DFT results

[rev-vdW-DF2] transition state for diffusion of O into the Si-terminated C49-TiSi2(021) surface, axes a < c < b, 1.2 O atoms/nm², between its most stable site on the surface and that up to 2.37 Å deep (remark: the real surface would probably be partly covered by its own adatoms; the saddle leads to a state with a displaced host atom): signed vertical distance of O above the clean slab's top atoms = -2.01 angstrom, nearest-neighbor O–Si distance = 1.71 angstrom, nearest-neighbor O–Ti distance = 2.01 angstrom, atoms-in-molecules (AIM) charge of oxygen = -1.62 e
[RPBE on r2SCAN+rVV10 geometries] Cs adatom on free-standing 1H-WSe2 monolayer with a WSe_3 vacancy cut from the upper face, one W removed with three of its Se neighbours (remark: the same calculation in r2SCAN+rVV10 missed its lab check; the saddle is unconfirmed): energy at the penetration transition state, referenced to the free atom = 2.14 eV, energy at the top of the pass-through path measured from the adatom state on the pristine monolayer = 2.77 eV
[HISS] oxygen vacancy in amorphous aluminum–tin–zinc oxide (Al:Sn:Zn atomic ratio 1:2:4), Fermi level at the conduction band edge, relative to ½O2 (remark: a learned potential made the glass; not checked against measurements): SD of E_form over sites (charge state +2) = 0.85 eV, SD of E_form over sites (charge state 0) = 0.43 eV
[PBE0-D3(BJ) on r2SCAN+rVV10 geometries] hydrogenated amorphous silicon carbide (SiC:H) with 42% H (modelled as Si40C44H60), reaction Si-H + CH3OH → Si-OCH3 + H2 of one molecule with one Si-H bond, at one 1.49 Å bond picked as typical, with the attacked Si bonded to 1 H and 3 C, and the leaving H to 1 Si (remark: the same calculation in r2SCAN+rVV10 missed its lab check on reaction energies; the glass is a bond-switching model): reaction energy (relative to the gas-phase molecule and pristine glass, by-product in the gas phase, negative if exothermic) = -0.38 eV
[r2SCAN+rVV10//rev-vdW-DF2] O2* → 2 O* over dmpd-covered Ru(10-15) at a dmpd density of 1.2 nm⁻², 1.69 nm² cell, dmpd: 2,4-dimethylpentadienyl (remark: the same calculation in rev-vdW-DF2 missed its lab check on clean surfaces' barriers; an adsorbed state may be short-lived; it may split as it lands): ETS − EIS, with the adsorbed reactant as initial state = 0.05 eV
[DD-r2SCAN] beta-Ga2O3, rhenium on the gallium site (ReGa), Ga site in a shell of 6 O, mean radius 2.00 Å, charge states +4 and +3 with net moments of 0 μB and 1 μB respectively, the +4 state being metastable (remark: the carrier changes its orbital on the way; the host also self-traps holes; such barriers missed their lab check, and real ones can be far lower): hole capture barrier Eb (classical, CCD, initial charge state q = +3) = 0.02 eV, Marcus barrier height for hole trapping at the defect with charge +3 = 0.02 eV
[PBE0-D3(BJ)/SMD//B3LYP-D4] the aqueous cleavage of the Hf-O bond of HfF3-OHf(OH)3 (a cluster model of HfO2) by HCl, 3 further explicit waters, etchant at 1 mol/L, its parts already together, a path on which the metal first binds the new group (remark: this method missed its lab check; includes the metal's uptake of water; the metal may hold too few waters; forms with a further bridge, which can be much lower, were left out): reactant-complex free energy at 25 °C, referenced to the free reactants = -107.8 kJ mol⁻¹, free energy of the Hf–Cl bond-forming transition state TS1 relative to the isolated reactants at 25 °C = -70.5 kJ mol⁻¹, relative free energy of the pre-cleavage intermediate carrying a new non-aqua ligand on the metal (25 °C, sum of isolated reactants set to zero) = -124.1 kJ mol⁻¹, free energy of the second transition state (Hf–O bond breaking) relative to the isolated reactants at 25 °C = -65.7 kJ mol⁻¹, relative Gibbs energy of the post-reaction complex (25 °C, separated reactants as zero) = -90.1 kJ mol⁻¹
[r2SCAN on HSE06 geometries] alpha-Al2O3, magnesium–gallium complex (MgAl–GaAl), charge +2, spin 3/2, about C1 symmetry, nucleus: Al with 6 O at 1.83 to 2.00 Å, 2.0 Å from the atom with the most spin: ²⁷Al quadrupolar coupling constant = 5.41 MHz, Voronoi spin population of the atom = -0.017 electrons
[transition-state theory on PBEsol] a single Mg adatom at a close-packed step of Nb(110) (remark: the same calculation in r2SCAN+rVV10 missed its lab check on barriers; the prefactor is assumed, and may be tenfold off): step-down rate per path via exchange with a step-edge atom at 25 °C = 4.8e-07 s⁻¹, step-down rate per path via exchange with a step-edge atom at 100 °C = 0.0026 s⁻¹, step-down rate per path via exchange with a step-edge atom at 250 °C = 45 s⁻¹, step-down rate per path via exchange with a step-edge atom at 400 °C = 10000 s⁻¹
[r2SCAN molecular dynamics] AlN(0001), with NH2 on three in four of the top Al atoms and NH3 on the rest, then modified (NH2 replaced by F: 1.0 per nm²), recoil ejection of F from the surface, kick along the outward normal to the F atom, which has 1 F-Al bond to the surface and lies 0.80 Å below the highest atom, 1.00 nm² cell at 0 K, one trajectory after a recoil of 9.106 eV: magnetization integrated over the atomic spheres of the F at 47.51 fs = 0.00 μ_B, magnetization integrated over the atomic spheres of the F at 54.99 fs = 0.00 μ_B
[TASK on r2SCAN geometries] heavily Ti-doped ZnO (P6₃mc) at a doping level of 5.9×10²⁰ cm⁻³ (1.39% of Zn replaced), neutral dopants arranged periodically, fixed undoped r2SCAN cell, without spin-orbit interaction (remark: not checked against measurements): change in energy with doping of the lowest level arising from valence band edge splitting = -0.310 eV, spectral weight carried by the lowest component of the split valence band maximum = 16 %, doping-induced shift of the second-lowest VBM-derived level = 0.050 eV, spectral weight of the second-lowest VBM-derived level = 76 %
[rev-vdW-DF2//r2SCAN+rVV10] a-SiO2 with 1.4 free OH/nm², reaction Si* + H(Me2amd)(g) → Si(Me2amd)* + H* (on O) (Me2amd = N,N'-dimethylacetamidinate) at a top Si atom (originally bonded to 4 O), cell area 1.45 nm² (remark: not checked against measurements; another Si also takes a fifth neighbour, which the equation doesn't show; one patch of a glass that a learned potential made; the site is in a strained three-membered ring; the surface is metastable, as it has a lower form): reaction energy for uptake of the ligand = -1.60 eV
[LAK on r2SCAN geometries] amorphous multicomponent oxide with In, Ga and Zn cations in a mole ratio of 3:2:1, In atom (bonded to 6 O; 2.81 Å from the defect) at interstitial H (charge -1; as a hydroxyl; nearest metals Ga at 2.6 Å, In at 2.7 Å, In at 2.8 Å, In at 3.0 Å and In at 3.4 Å) (remark: such values missed their lab check, which had only other elements; a learned potential made the glass; it may ionize in a larger cell; metals trap two of the electrons, and in HSE06 such forms are almost never as stable as charge +1): quadrupole coupling constant C_Q of ¹¹⁵In = 247 MHz
[rev-vdW-DF2//r2SCAN+rVV10] GaAs (110) surface, bare before adsorption, with 11.8 × 10¹⁴ F atoms/cm² adsorbed, removal of one surface atom as GaF3(g), cell area 1.35 nm² (remark: not checked against measurements; a rebuilt layer, which a real surface needn't reach; an upper bound): removal energy at the easiest site found, with any ligands taken from the surface = 2.19 eV
[PBEsol on HSE06 geometries] wurtzite GaN in #186, ruthenium on the gallium site (RuGa), charge +2, spin 1/2, about Cs symmetry, nucleus: Ru with 4 N at 1.88 to 1.93 Å, part of the defect and with the most spin (remark: transition-metal guests' couplings missed their lab check; the orbital term is left out, and may be large): isotropic hyperfine coupling constant a_iso for ruthenium-101 = 33.4 MHz, axial HFC constant b for Ru-101 (A_parallel = a + 2b) = -24.1 MHz
[r2SCAN+rVV10//rev-vdW-DF2] Al(CH3)Cp adsorbed on Al/Cu-terminated θ-CuAl2(101) (remark: the same calculation in rev-vdW-DF2 missed its lab check): reaction energy of formation from solid aluminum, gaseous CH4 and gaseous H2 = 6.02 eV